First-principles data

When V3S4 (space group No. 12) is calculated with r2SCAN, the max. atomic moment is 1.84 Bohr magnetons, the magnetization is 0.00 T, the spin polarization ratio at the Fermi energy (absolute value) is 0.0 % and the E(lowest non-FM order) − E(FM) is -107 meV per magnetic atom.
We ran r2SCAN on Cr4O11 (space group No. 1) (element: Li) and found that its avg. E_bind of interstitial Li is 4.58 eV per atom, its average Li insertion potential vs. Li metal is 4.58 V, its volumetric strain ΔV/V0 due to filling with Li is 4.9 %, its number of Li atoms inserted per formula unit is 1 and its ΔE vs. competing phases (Li-filled host) is 24 meV per atom.
We ran r2SCAN on RuZr5Sb3 (space group No. 193) and found that its Fermi-level density of states normalized to its average on the fuller side is 1.33 and its avg. density of states g(E) (fuller side) is 0.71 per eV per atom.
When perovskite RbMnF3 (space group Pm-3m) (start: HSE06) is calculated with G₀W₀@HSE06, the bandgap from single-shot GW on top of HSE06 is 7.83 eV, the smallest direct QP gap between same-spin bands from one-shot GW on HSE06 is 7.87 eV, the splitting between majority- and minority-spin conduction band edges in HSE06-based G0W0 is 0.00 eV and the VBM spin splitting (G0W0, HSE06 starting point) is 0.00 eV.
When ordered Na0.4Li0.6TaS2 (space group No. 160) is calculated with r2SCAN, the V/N is 16 Å3/atom.
When Ta4N5 (space group No. 87) is calculated with PBE, the magnetic moment is 0.0 μB per atom.
When HfLi2I6 (space group No. 146) is calculated with r²SCAN+rVV10, the V/N is 34 Å3/atom.
When Li5Fe2Al3O10 (space group C2/m) is calculated with r²SCAN+U, the theoretical Eg is 2.0 eV.
We ran r2SCAN on ZrCo3BeB (space group P6/mmm) and found that its mass density is 7.40 g cm⁻³, its energy relative to competing phases is 29 meV per atom, its energy of cohesion is 5.35 eV per atom and its DOS at the Fermi level is 0.45 per eV per atom.
When BiPbKCl6 (space group No. 216) is calculated with r²SCAN+rVV10, the mass density is 3.32 g cm⁻³ and the energy of cohesion is 3.02 eV per atom.
When RhMnF6 (space group No. 2) is calculated with r²SCAN+U, the V/N is 12 Å3/atom.
We ran r²SCAN+U on Li5Fe3Si2O10 (space group C2) and found that its theoretical Eg is 1.2 eV.
We ran HSE06 on CuBi2O2Br3 (space group No. 111) and found that its theoretical Eg is 1.4 eV.
When LuCd2NbO6 (space group R3) is calculated with r²SCANh, the V/N is 13 Å3/atom.
When SO3I2Cl (space group No. 2) is calculated with HSE06+D3, the theoretical smallest valence-to-conduction band separation at the same k-point is 1.47 eV, the mass density is 3.81 g cm⁻³ and the energy relative to competing phases is 47 meV per atom.
We ran r2SCAN on PdLa2H3O2 (space group No. 12) and found that its V/N is 14 Å3/atom.
We ran r²SCAN+rVV10 on HfP2 (space group Pnma) and found that its shear modulus is 96 GPa and its elastic modulus is 234 GPa.
We ran r²SCAN+U on alpha-VSr2O4 and found that its max. atomic moment is 0.77 Bohr magnetons, its magnetization is 0.00 T and its E(lowest non-FM order) − E(FM) is -11 meV per magnetic atom.
When Mn4Co4N (space group P4/mmm) is calculated with r2SCAN, the V/N is 11 Å3/atom.
When Pb3CdRh2Th3 (space group No. 186) is calculated with r2SCAN, the mass density is 11.12 g cm⁻³, the energy relative to competing phases is 42 meV per atom, the energy of cohesion is 4.84 eV per atom and the DOS at the Fermi level is 0.09 per eV per atom.
We ran PBE+U fit to orders on NbTiCr2O8 (space group No. 44) (transition: Curie) and found that its Weiss constant from a fit to ordered spin states is 407 K, its spin-wave bandwidth from exchange constants fitted to magnetic orderings is 173 meV and its spin stiffness D (fit to magnetic orderings) is 93 meV Å².
We ran r²SCAN+U on FeV2O6 (space group C2/c) and found that its volumetric strain ΔV/V0 due to filling with Li is -2.7 %, its average Li insertion potential vs. Li metal is 2.75 V, its avg. E_bind of interstitial Li is 2.75 eV per atom, its number of Li atoms inserted per formula unit is 1 and its ΔE vs. competing phases (Li-filled host) is 48 meV per atom.
We ran r2SCAN on CaLiOF (space group No. 129) and found that its formation energy is -2.9 eV per atom.
We ran r2SCAN on TcTiPb2O6 (space group No. 7) and found that its mass density is 8.67 g cm⁻³, its energy relative to competing phases is 5 meV per atom and its energy of cohesion is 5.38 eV per atom.